Computed values

According to RPBE at r2SCAN's lattice, the complex formed by a substitutional phosphorus impurity at the tellurium site and a substitutional arsenic impurity at the tellurium site in cadmium(II) telluride (charge state +1, Cs symmetry) has a bond length P-As (at the defect, 64-site cell, one k-point) of 2.326 Å.